Calculated properties

Bi6Ga5In in #156, lattice fixed to that of InGa5Sb6
functional: DFT-PBEsol
lowest optical phonon at the zone centre (negative if imaginary): 10.32 cm⁻¹

Zr2GeSnO8 in #82
functional: N12
volume: 10.8 Å³ per atom

Sc4GeO8 in #12, lattice fixed to that of Ga4GeO8
functional: DFT-PBEsol
static permittivity: 14.8

AlGaCuZr in #47
functional: DFT-r2SCAN
volume: 16.1 Å³ per atom

ZrAgGe2 in P4/nmm
functional: MACE-MPA-0 (machine-learned potential)
remark: without LO-TO splitting
top optical phonon: 215 cm⁻¹

Zn4Hg2TeSSe4 in #5
functional: PET-OMat-S+D3(BJ) (machine-learned potential)
transverse speed of sound in a polycrystal: 1.847 km/s
elastic Debye temperature: 210.6 K

monoclinic NO2 in P21/c
functional: PET-MAD-S 1.6+D3(BJ) (machine-learned potential)
lowest optical phonon at the zone centre (negative if imaginary): 45.35 cm⁻¹

HgTi2 in #139
functional: DFT (LDA)
density of states within about 0.2 eV of the Fermi level: 0.846 states/eV per atom
mean Fermi velocity: 2.629 10⁵ m/s

MgZr3N4 in I4/mmm
functional: DFT-r2SCAN
volume: 11.7 Å³ per atom

Nb6CN2 in P-31m
functional: DFT-PBEsol
energy of formation: -0.91 eV per atom

K2PtSe2 in Immm
functional: TPSS
computed smallest direct gap: 1.641 eV

InGa3N4 in Pmm2
functional: PET-OMat-S (machine-learned potential)
volume: 12.8 Å³ per atom

CaCu4P2 in R-3m
functional: DFT-PBEsol
volume: 14.3 Å³ per atom

Rh3Hf2Y in #123
functional: PET-OMAD-S (machine-learned potential)
elastic constant C44: 40.00 GPa
Poisson's ratio (Hill average): 0.377
longitudinal speed of sound in a polycrystal: 4.006 km/s
transverse speed of sound in a polycrystal: 1.781 km/s
elastic Debye temperature: 229.1 K

KCsSeF6 in #149
functional: DFT-r2SCAN
volume: 22.6 Å³ per atom

SrNi3ZnAl in P2/m
functional: DFT-r2SCAN
resistivity at 300 K: 18.7 μΩ cm

GaAu3Sb2 in #139
functional: DFT-HSE06
computed band gap: 0.00 eV

V6MoW3 in Amm2, on the lattice of Nb6MoW3
functional: DFT-PBEsol
lowest optical phonon at the zone centre (negative if imaginary): 51.02 cm⁻¹

ZnCu2I3Cl in #8
functional: DFT-r2SCAN
hole mass (harmonic mean over directions): 0.806 m_e
highest zone-centre vibration of the computed cell: 236.3 cm⁻¹
energy of mixing from Cu2ZnI4 and Cu2ZnCl4 in the P-42m structure: 16.67 meV/atom

K2BrCl in P-6m2
functional: DFT-PBEsol
highest zone-centre vibration of the computed cell: 152.2 cm⁻¹
energy of mixing from KCl and KBr in the P63/mmc structure: 9.264 meV/atom

Zn2Hg3S5 in #160, lattice fixed to that of Hg3Zn2Se5
functional: DFT-HSE06
computed smallest direct gap: 0.762 eV

Al2ScInSb4 in #82, lattice fixed to that of InGaAl2Sb4
functional: DFT-HSE06
computed smallest direct gap: 1.780 eV

Mo2Nb2TiN5 in #156
functional: DFT-r2SCAN
density of states within about 0.2 eV of the Fermi level: 0.343 states/eV per atom

LiYSSe in R3m
functional: TPSS
energy of formation: -1.89 eV per atom

ZrHfGe2O8 in #119, +1.6% equibiaxial strain in (100), other strain components zero
functional: DFT-r2SCAN
mean distance to the nearest neighbour: 1.820 Å
shortest distance from Ge to its first shell of neighbours: 1.756 Å
longest distance from Ge to its first shell of neighbours: 1.760 Å

In2Ga2AsP2Sb in P2
functional: optB88-vdW
volume: 26.9 Å³ per atom

Na2LiSb in P63/mmc
functional: PET-MAD-S 1.6+D3(BJ) (machine-learned potential)
remark: doubtful
mean lattice thermal conductivity at 300 K: 3.083 W/(m K)
lattice thermal conductivity across the c axis at 300 K: 3.330 W/(m K)
lattice thermal conductivity along the c axis at 300 K: 2.589 W/(m K)
mean lattice thermal conductivity at 300 K with a single isotope of each element: 3.107 W/(m K)

Al6P5As in C222
functional: PET-OMAD-S (machine-learned potential)
energy of formation: -0.54 eV per atom

GaIn5P4Sb2 in #21, uniaxial strain ∥ [010]: -0.5%
functional: DFT-r2SCAN
energy relative to the unstrained cell: 0.118 meV/atom
uniaxial stress, positive in tension: -0.274 GPa

CeCoSiGe2 in I4mm
functional: SevenNet-l3i5 (machine-learned potential)
highest zone-centre vibration of the computed cell: 414.8 cm⁻¹
energy of mixing from CeCoGe3 and CeCoSi3 in the I4mm structure: 22.29 meV/atom

Hf2ZnIn in P4/mmm
functional: DFT (LDA)
density of states within about 0.4 eV of the Fermi level: 0.807 states/eV per atom

In2TiF6 in C2/m, +4.5% shear strain between [001] and [010]
functional: DFT (LDA)
remark: doubtful: the cells may differ in a second way, such as a distortion that only some of them made, so their differences needn't come from the stated change
computed band gap: 1.26 eV